DFT results

| compound | system | method | remark | mean cation Bader charge in cation plane 7 [e] | mean cation Bader charge in cation plane 8 [e] | mean cation Bader charge in cation plane 9 [e] | mean cation Bader charge in cation plane 10 [e] | mean cation Bader charge in cation plane 11 [e] | mean cation Bader charge in cation plane 12 [e] |
|---|---|---|---|---|---|---|---|---|---|
| metal-ferroelectric-metal stack of (001)-oriented P4mm BaTiO3 and Pd(001) electrodes at zero bias | 16 cation planes thick, ending in TiO2 below and BaO above, fcc Pd strained to fit the film, abrupt single-domain model, polarized toward the top interface, planes counted from the interface that the polarization points away from | r2SCAN+rVV10 | not checked against measurements | 2.28 | 1.56 | 2.28 | 1.56 | 2.29 | 1.56 |
| metal-ferroelectric-metal stack of (001)-oriented P4mm KNbO3 and Ag(001) electrodes at zero bias | 17 cation planes thick, ending in KO, fcc Ag strained to fit the film, abrupt single-domain model, planes counted from the interface that the polarization points away from | r2SCAN+rVV10 | not checked against measurements | 0.83 | 2.87 | 0.83 | 2.87 | 0.83 | 2.87 |